Cu2AuPS4 (I-42m)
functional: r²SCAN
remark: has imaginary modes; without LO-TO splitting
highest Γ-point phonon frequency: 464 cm-1

FeAlF6 (R-3)
functional: r²SCAN+U
remark: without LO-TO splitting
highest Γ-point phonon frequency: 668 cm-1